Simulation summary

ordered CdSe0.25S0.75 in P-43m; DFT-LDA (remark: doubtful: it includes the strain energy of another functional's geometry); CdS–CdSe mixing energy (F-43m endmembers as reference) 4.731 meV atom⁻¹
V4Rh4Co (001) surface in I4/mmm, 5.5 Å film; r2SCAN+rVV10 (remark: doubtful); specific surface energy 3.04 J/m^2
Lu3Au5 in P-62m; DFT-LDA; mean density of states in a window of roughly ±0.4 eV centred on EF 0.517 states/eV per atom
RbKAgP in P2_1/m, V_P[0] center, 32-atom cell; HSE06 hybrid DFT (remark: doubtful); net spin magnetization integrated over the cell 0.250 μ_B; maximum atom-resolved spin moment 0.010 μ_B